DFT results

Within PBEsol+DMFT, the (11-20) face of CoPt2Ni3 (space group P3m1, no. 156) (3.9 Å slab) is found to have a long-time d-shell moment in the paramagnet (maximum over sites) of 1.720 μB, a largest instantaneous d-shell moment m_inst of 1.942 μB and a mass enhancement m*/m of 3.683.
TiCoAl5 (space group P4/mmm, no. 123) was studied in PBEsol+DMFT, where its long-time d-shell moment in the paramagnet (maximum over sites) equals 0.136 μB, its largest instantaneous d-shell moment m_inst equals 1.658 μB and its mass enhancement m*/m equals 1.151.
An As-on-Mn substitution in Heusler Co2MnGa (dopant: As, 25%) was studied in PBEsol+DMFT, where its long-time d-shell moment in the paramagnet (maximum over sites) equals 3.412 μB and its largest instantaneous d-shell moment m_inst equals 3.593 μB.
Within PBEsol+DMFT, a Co-on-Al substitution (6-fold site) in Pt2Al3 (space group P-3m1, no. 164) (1 in every 18 substituted) is found to have a long-time d-shell moment in the paramagnet (maximum over sites) of 1.973 μB and a largest instantaneous d-shell moment m_inst of 2.096 μB.
Within PBEsol+DMFT, RuBC (space group Amm2, no. 38) is found to have a long-time d-shell moment in the paramagnet (maximum over sites) of 0.251 μB, a largest instantaneous d-shell moment m_inst of 1.633 μB and a mass enhancement m*/m of 1.270.
FePb2C6N6 (space group P-3, no. 147) was studied in PBEsol+DMFT, where its long-time d-shell moment in the paramagnet (maximum over sites) equals 0.058 μB and its largest instantaneous d-shell moment m_inst equals 1.436 μB.
Within PBEsol+DMFT, a Na-on-Sr substitution in Sr2MgRhO6 (space group R-3, no. 148) (1 in every 6 substituted) (remark: not the ground state) is found to have a long-time d-shell moment in the paramagnet (maximum over sites) of 1.181 μB and a largest instantaneous d-shell moment m_inst of 1.886 μB.
The (100) face of NdNi2Sb2 (space group P4/nmm, no. 129) (4.4 Å slab) was studied in PBEsol+DMFT, where its long-time d-shell moment in the paramagnet (maximum over sites) equals 0.079 μB, its largest instantaneous d-shell moment m_inst equals 0.995 μB and its mass enhancement m*/m equals 1.257.